DFT results

We ran ωB97M-V//ωB97X-D3(BJ) on the gas-phase dissociative electron attachment e⁻ + CoCl2(PH3) → CoCl(PH3) + Cl⁻ (remark: not checked against measurements) and found that its thermochemical threshold energy at 0 K is -0.16 eV. We ran B2GP-PLYP-D3(BJ)//ωB97X-D3(BJ) on the gas-phase dissociative electron attachment e⁻ + TiCpCl2 → TiCl2 + Cp⁻ (remark: not checked against measurements) and found that its thermochemical threshold energy at 0 K is 2.31 eV. When the gas-phase dissociative ionization e⁻ + Zn(NHtBu) → Zn⁺ + NHtBu + 2 e⁻ is calculated with CCSD(T)//ωB97X-D3(BJ) (remark: not checked against measurements), the thermochemical threshold energy at 0 K is 10.32 eV. We ran B2GP-PLYP-D3(BJ)//ωB97X-D3(BJ) on the gas-phase dissociative ionization e⁻ + P(O)H2 → P(O)H⁺ + H + 2 e⁻ (remark: not checked against measurements) and found that its thermochemical threshold energy at 0 K is 12.36 eV. When the gas-phase dissociative ionization e⁻ + IrCp(PF3) → IrCp⁺ + PF3 + 2 e⁻ is calculated with PBE0-D3(BJ)//ωB97X-D3(BJ) (remark: not checked against measurements; a ground state's spin is unsure), the thermochemical threshold energy at 0 K is 9.39 eV. We ran r2SCAN-D4//ωB97X-D3(BJ) on the gas-phase dissociative electron attachment e⁻ + SiBrI → SiI + Br⁻ (remark: not checked against measurements) and found that its thermochemical threshold energy at 0 K is 0.31 eV. We ran CCSD(T)//ωB97X-D3(BJ) on the gas-phase dissociative ionization e⁻ + SbH2(NHMe) → SbH2 + NHMe⁺ (rearranged) + 2 e⁻ (remark: not checked against measurements) and found that its thermochemical threshold energy at 0 K is 8.28 eV. When the gas-phase ion-pair formation e⁻ + TaO(OMe)3 → Ta(OMe)3⁺ + O⁻ + e⁻ is calculated with B2GP-PLYP-D3(BJ)//ωB97X-D3(BJ) (remark: not checked against measurements), the thermochemical threshold energy at 0 K is 12.26 eV. When the gas-phase dissociative electron attachment e⁻ + TiF2(NMe2) → TiF(NMe2) + F⁻ is calculated with r2SCAN-D4//ωB97X-D3(BJ) (remark: not checked against measurements), the thermochemical threshold energy at 0 K is 3.33 eV. We ran ωB97M-V//ωB97X-D3(BJ) on the electron-attachment-induced fragmentation of vapor-phase CFI3 into CI3⁻ and neutral F (remark: not checked against measurements) and found that its thermochemical threshold energy at 0 K is 1.90 eV. When the gas-phase dissociative ionization e⁻ + GeCl2(OtBu) → GeCl(OtBu) + Cl⁺ + 2 e⁻ is calculated with PBE0-D3(BJ)//ωB97X-D3(BJ) (remark: not checked against measurements), the thermochemical threshold energy at 0 K is 14.98 eV. When the polar dissociation of an isolated MoO2H molecule to Mo(O)H⁺ and O⁻ by electron impact is calculated with r2SCAN-D4//ωB97X-D3(BJ) (remark: not checked against measurements), the thermochemical threshold energy at 0 K is 13.20 eV. When the gas-phase dissociative electron attachment e⁻ + NEtMe2 → (CH3)2NCHCH3 + H⁻ (parent molecule: ethyldimethylamine) is calculated with ωB97M-V//ωB97X-D3(BJ) (remark: not checked against measurements), the thermochemical threshold energy at 0 K is 3.08 eV. When the gas-phase dissociative ionization e⁻ + GeMeCl3 → GeMeCl2 + Cl⁺ + 2 e⁻ is calculated with B2GP-PLYP-D3(BJ)//ωB97X-D3(BJ) (remark: not checked against measurements), the thermochemical threshold energy at 0 K is 16.89 eV. We ran B2GP-PLYP-D3(BJ)//ωB97X-D3(BJ) on the gas-phase dissociative ionization e⁻ + SiH2(AsH3) → SiH(AsH3) + H⁺ + 2 e⁻ (remark: not checked against measurements) and found that its thermochemical threshold energy at 0 K is 16.71 eV. We ran B2GP-PLYP-D3(BJ)//ωB97X-D3(BJ) on the gas-phase dissociative electron attachment e⁻ + CoCp(CNMe) → Co(CNMe) + Cp⁻ (CNMe: methyl isocyanide) (remark: not checked against measurements) and found that its thermochemical threshold energy at 0 K is 2.24 eV.